DFT results

PBEsol+DMFT predicts that NiOF3 (C2/m) (remark: doubtful: the run may have ended in a false, metastable or unconverged electronic or spin state) has a largest lasting moment of a d shell in the paramagnet of 1.882 μB and a largest instantaneous moment of a d shell of 1.912 μB.
PBEsol+DMFT gives Al5PtNi2 (I4/mmm) a largest lasting moment of a d shell in the paramagnet of 0.000 μB, a largest instantaneous moment of a d shell of 0.935 μB and a mass enhancement of the quasiparticles of 1.057.
PBEsol+DMFT predicts that FeAu9Cu2 (P4/mmm) has a largest lasting moment of a d shell in the paramagnet of 2.820 μB and a largest instantaneous moment of a d shell of 2.897 μB.
PBEsol+DMFT predicts that PtNi3 (I4/mmm) has a largest lasting moment of a d shell in the paramagnet of 0.337 μB, a largest instantaneous moment of a d shell of 1.057 μB and a mass enhancement of the quasiparticles of 2.016.
PBEsol+DMFT gives NbGeO4 (Cmmm) ((001) plane strained biaxially by -2%) a largest lasting moment of a d shell in the paramagnet of 0.172 μB, a largest instantaneous moment of a d shell of 1.435 μB and a mass enhancement of the quasiparticles of 1.169.
PBEsol+DMFT gives Mn3Ga (P6_3/mmc) a largest lasting moment of a d shell in the paramagnet of 1.476 μB, a largest instantaneous moment of a d shell of 2.412 μB and a mass enhancement of the quasiparticles of 3.370.
PBEsol+DMFT predicts that MnS2 (R-3m) has a largest lasting moment of a d shell in the paramagnet of 2.815 μB and a largest instantaneous moment of a d shell of 3.107 μB.
PBEsol+DMFT predicts that NbW2Mo4 (I4mm) has a largest lasting moment of a d shell in the paramagnet of 0.087 μB, a largest instantaneous moment of a d shell of 1.753 μB and a mass enhancement of the quasiparticles of 1.066.